r2SCAN gives an O atom (bonded to 1 In and 2 Zn; 2.53 Å from the defect) at interstitial H (charge +1; as a hydroxyl; nearest metals In at 2.6 Å, In at 2.6 Å, Zn at 3.7 Å, Zn at 3.7 Å and Zn at 3.8 Å) in low-density amorphous InGaZnO4 (4.75 g/cm³) (remark: such values missed their lab check; a learned potential made the glass) a nuclear quadrupole coupling constant C_Q of ¹⁷O of 4.82 MHz and a quadrupolar asymmetry of 0.33.
HSE06 on r²SCAN geometries predicts that an O atom (bonded to 2 In and 1 Ga at 1.93 to 2.18 Å) in amorphous In-Ga oxide (In:Ga = 1:1) (defect-free, quenched sample 1) (remark: such values missed their lab check; a learned potential made the glass) has a nuclear quadrupole coupling constant C_Q of ¹⁷O of 4.57 MHz.
LAK on r²SCAN geometries predicts that an O atom (of a hydroxyl; neighbours In at 2.24 Å (which has 6 O), In at 2.27 Å (6 O), In at 2.33 Å (6 O); H at 1.007 Å; 1.01 Å from the defect) at interstitial H (charge +1; as a hydroxyl; nearest metals Zn at 2.2 Å, In at 2.5 Å, In at 2.5 Å, Zn at 2.7 Å and In at 2.8 Å) in amorphous ternary oxide containing indium and zinc in a mole ratio of 5 to 1 (remark: such values missed their lab check; a learned potential made the glass; the sign means little, as η is near 1) has a nuclear quadrupole coupling constant C_Q of ¹⁷O of -4.54 MHz and a quadrupolar asymmetry of 0.90.
LAK on r²SCAN geometries predicts that an O atom (bonded to 1 In and 2 Ga; 2.79 Å from the defect) at interstitial H (charge -1; as a hydroxyl; nearest metals Zn at 2.5 Å, In at 2.6 Å, Ga at 2.6 Å, Zn at 2.6 Å and Zn at 2.7 Å) in amorphous oxide with a metal composition of In:Ga:Zn = 2:1:2 (remark: such values missed their lab check; a learned potential made the glass; it may ionize in a larger cell; metals trap two of the electrons, and in HSE06 such forms are almost never as stable as charge +1) has a nuclear quadrupole coupling constant C_Q of ¹⁷O of 5.07 MHz.
HSE06 on r²SCAN geometries gives an O atom (bonded to 1 In, 1 Ga and 2 Zn; 2.48 Å from the defect) at interstitial H (charge +1; as a hydroxyl; nearest metals Ga at 2.4 Å, Zn at 2.4 Å, Ga at 2.6 Å, In at 2.9 Å and Ga at 3.1 Å) in amorphous oxide with a metal composition of In:Ga:Zn = 1:3:6 (remark: such values missed their lab check; a learned potential made the glass) a nuclear quadrupole coupling constant C_Q of ¹⁷O of 2.87 MHz.
HSE06 on r²SCAN geometries gives an O atom (bonded to 3 In and 1 Ga; 3.06 Å from the defect) at an O vacancy holding two H (charge +2; as one H on metal and a hydroxyl; the missing O was bonded to 1 In and 2 Ga; nearest metals Ga at 1.7 Å, Ga at 2.2 Å, In at 2.4 Å, In at 3.2 Å and Ga at 3.4 Å) in amorphous ternary oxide containing indium and gallium in a mole ratio of 3 to 1 (remark: such values missed their lab check; a learned potential made the glass; includes a lasting rearrangement of the glass) a nuclear quadrupole coupling constant C_Q of ¹⁷O of 1.26 MHz.
LAK on r²SCAN geometries predicts that an O atom (bonded to 3 In at 2.05 to 2.12 Å) in amorphous In-Ga-Zn oxide (In:Ga:Zn = 4:2:3) (defect-free, quenched sample 6) (remark: such values missed their lab check; a learned potential made the glass) has a nuclear quadrupole coupling constant C_Q of ¹⁷O of 5.83 MHz.
HSE06 on r²SCAN geometries gives an O atom (bonded to 2 In and 1 Zn; 2.74 Å from the defect) at interstitial H (charge +1; as a hydroxyl; nearest metals Zn at 2.5 Å, Zn at 2.6 Å, Zn at 2.6 Å, Zn at 2.7 Å and Zn at 2.7 Å) in amorphous ternary oxide containing indium and zinc in a mole ratio of 1 to 1 (remark: such values missed their lab check; a learned potential made the glass; the structure isn't a minimum in HSE06; includes a lasting rearrangement of the glass) a nuclear quadrupole coupling constant C_Q of ¹⁷O of 5.04 MHz.
LAK on r²SCAN geometries predicts that an O atom (bonded to 3 Ga; 1.99 Å from the defect) at interstitial H (charge -1; as a hydroxyl; nearest metals Ga at 2.3 Å, Ga at 2.4 Å, Ga at 2.4 Å, Ga at 2.9 Å and Ga at 3.0 Å) in amorphous Ga-Zn oxide (Ga:Zn = 5:1) (remark: such values missed their lab check; a learned potential made the glass; metals trap two of the electrons, and in HSE06 such forms are almost never as stable as charge +1) has a nuclear quadrupole coupling constant C_Q of ¹⁷O of 5.06 MHz.
r2SCAN predicts that an O atom (bonded to 1 In, 1 Ga and 2 Zn; to 1 In, 1 Ga and 1 Zn without the defect; 3.13 Å from the defect) at interstitial H (charge -1; as H on metal; nearest metals In at 1.8 Å, In at 2.5 Å, In at 2.9 Å, In at 3.2 Å and Zn at 3.3 Å) in amorphous oxide with a metal composition of In:Ga:Zn = 2:1:3 (remark: such values missed their lab check; a learned potential made the glass; usually not the lowest form at this charge) has a nuclear quadrupole coupling constant C_Q of ¹⁷O of -2.09 MHz and a quadrupolar asymmetry of 0.32.
HSE06 on r²SCAN geometries predicts that an O atom (bonded to 3 In; 3.38 Å from the defect) at interstitial H (charge -1; as H on metal; nearest metals In at 1.9 Å, In at 2.1 Å, In at 2.9 Å, In at 3.0 Å and Zn at 3.4 Å) in amorphous oxide with a metal composition of In:Ga:Zn = 4:1:1 (remark: such values missed their lab check; a learned potential made the glass; usually not the lowest form at this charge) has a nuclear quadrupole coupling constant C_Q of ¹⁷O of 3.60 MHz.
HSE06 on r²SCAN geometries predicts that an O atom (bonded to 1 In and 3 Zn; 2.74 Å from the defect) at interstitial H (charge -1; as a hydroxyl; nearest metals Zn at 2.4 Å, Zn at 2.5 Å, In at 2.6 Å, Zn at 2.7 Å and In at 2.9 Å) in amorphous ternary oxide containing indium and zinc in a mole ratio of 1 to 5 (remark: such values missed their lab check; a learned potential made the glass; it may ionize in a larger cell; metals trap two of the electrons, and in HSE06 such forms are almost never as stable as charge +1) has a nuclear quadrupole coupling constant C_Q of ¹⁷O of 2.40 MHz.